Simulation summary

Q: What does PET-OMAD-S (machine-learned potential) give for Sn4GeSi3 (space group Pm) (-2% uniaxial strain along [010])?
A: The atomic volume is 26.9 Å^3/atom.